PBEsol ΔSCF on r2SCAN+rVV10 geometries predicts that a surface O atom (bonded to 3 Al, and to Ga of the adsorbate; 0.5 Å below the adsorbate-free surface's top heavy atom) beside reacted GaMe3 (split into C2H6Ga (on O) and CH3 (on Al)) on bare amorphous Al2O3 (coverage 0.90 per nm²) (remark: its lab check passed, but had no case like this; one small patch, and a learned potential made the glass; other products may be lower) has an E$_{B}$(O 1s) (adsorbate-free surface E$_{vac}$ = 0, calibrated to one experimental line) of 536.63 eV and an E$_{B}$(O 1s) − E$_{B}$(substrate O 1s) of -0.26 eV.